Simulation summary

formula, symmetry, functional, result
tunisite (NaCa2Al4(CO3)4(OH)8Cl), -, r2SCAN+rVV10, principal component of the electric field gradient at the sodium site 1.26 ×10²¹ V/m²; ηQ(Na) 0.00; Na NQCC (absolute value) 3.18 MHz; highest Na NQR frequency 1.59 MHz; principal component of the electric field gradient at the calcium site 5.25 ×10²¹ V/m²; ηQ(Ca) 0.98
K7BaLu2B15O30, R32, r²SCAN, principal component of the electric field gradient at the barium site -28.9 ×10²¹ V/m²; ηQ(Ba) 0.00; Ba NQCC (absolute value) 165 MHz; highest Ba NQR frequency 82.4 MHz; principal component of the electric field gradient at the lutetium site -6.28 ×10²¹ V/m²; ηQ(Lu) 0.00
La6Rh3Zn, P21/m, r²SCAN, principal component of the electric field gradient at the zinc site -5.13 ×10²¹ V/m²; ηQ(Zn) 0.26; Zn NQCC (absolute value) 15.1 MHz; highest Zn NQR frequency 4.48 MHz
BiMnSnO6, Pc, r2SCAN+U, principal component of the electric field gradient at the bismuth site 17.2 ×10²¹ V/m²; ηQ(Bi) 0.95; Bi NQCC (absolute value) 176 MHz; highest Bi NQR frequency 27.0 MHz; principal component of the electric field gradient at the manganese site 7.01 ×10²¹ V/m²; ηQ(Mn) 0.56
Mn3C2, R-3c, r²SCAN, principal component of the electric field gradient at the manganese site -2.59 ×10²¹ V/m²; ηQ(Mn) 0.39; Mn NQCC (absolute value) 20.7 MHz; highest Mn NQR frequency 6.04 MHz; principal component of the electric field gradient at the carbon site 0.66 ×10²¹ V/m²; ηQ(C) 0.00
La5Sn2, C2/c, r²SCAN, principal component of the electric field gradient at the tin site 5.53 ×10²¹ V/m²; ηQ(Sn) 0.98
Cs3Rb4Au5O2, Immm, r²SCAN, principal component of the electric field gradient at the rubidium site -6.43 ×10²¹ V/m²; ηQ(Rb) 0.39; Rb NQCC (absolute value) 20.8 MHz; highest Rb NQR frequency 10.7 MHz; principal component of the electric field gradient at the oxygen site 10.7 ×10²¹ V/m²; ηQ(O) 0.18
HfZrZn2Ga, Amm2, r²SCAN, principal component of the electric field gradient at the hafnium site -19.0 ×10²¹ V/m²; ηQ(Hf) 0.25; Hf NQCC (absolute value) 1548 MHz; highest Hf NQR frequency 330 MHz; principal component of the electric field gradient at the zirconium site -7.11 ×10²¹ V/m²; ηQ(Zr) 0.28
YAu2Al, P63/mmc, r²SCAN, principal component of the electric field gradient at the yttrium site -3.43 ×10²¹ V/m²; ηQ(Y) 0.00; principal component of the electric field gradient at the aluminum site 3.16 ×10²¹ V/m²; ηQ(Al) 0.00; Al NQCC (absolute value) 11.2 MHz; highest Al NQR frequency 3.36 MHz
BaCuSn2, Cmcm, r²SCAN, principal component of the electric field gradient at the barium site 5.47 ×10²¹ V/m²; ηQ(Ba) 0.52; Ba NQCC (absolute value) 31.2 MHz; highest Ba NQR frequency 16.3 MHz; principal component of the electric field gradient at the copper site 1.15 ×10²¹ V/m²; ηQ(Cu) 0.01
La2NiPd3Ge4, P-4m2, r²SCAN, principal component of the electric field gradient at the lanthanum site 3.48 ×10²¹ V/m²; ηQ(La) 0.03; La NQCC (absolute value) 17.3 MHz; highest La NQR frequency 3.71 MHz; principal component of the electric field gradient at the nickel site -0.08 ×10²¹ V/m²; ηQ(Ni) 0.00
Hf3NbRh2, P4/mmm, r²SCAN, principal component of the electric field gradient at the niobium site 10.5 ×10²¹ V/m²; ηQ(Nb) 0.00; Nb NQCC (absolute value) 80.9 MHz; highest Nb NQR frequency 13.5 MHz; principal component of the electric field gradient at the rhodium site -6.02 ×10²¹ V/m²; ηQ(Rh) 0.00
TiZnSn, Cmmm, r²SCAN, principal component of the electric field gradient at the titanium site 1.71 ×10²¹ V/m²; ηQ(Ti) 0.95; Ti NQCC (absolute value) 10.2 MHz; highest Ti NQR frequency 1.97 MHz; principal component of the electric field gradient at the tin site 18.4 ×10²¹ V/m²; ηQ(Sn) 0.42
La3Co2Ni4, C2/m, r²SCAN, principal component of the electric field gradient at the cobalt site -4.96 ×10²¹ V/m²; ηQ(Co) 0.67; Co NQCC (absolute value) 50.4 MHz; highest Co NQR frequency 10.3 MHz
CaCoSn3, I4mm, r²SCAN, principal component of the electric field gradient at the calcium site 0.50 ×10²¹ V/m²; ηQ(Ca) 0.00; Ca NQCC (absolute value) 0.492 MHz; highest Ca NQR frequency 0.105 MHz; principal component of the electric field gradient at the cobalt site -1.09 ×10²¹ V/m²; ηQ(Co) 0.00
CsAgV2Cl8, P-3, r2SCAN+U+rVV10, principal component of the electric field gradient at the cesium site 0.34 ×10²¹ V/m²; ηQ(Cs) 0.00; Cs NQCC (absolute value) 0.029 MHz; highest Cs NQR frequency 0.006 MHz; principal component of the electric field gradient at the silver site -0.65 ×10²¹ V/m²; ηQ(Ag) 0.00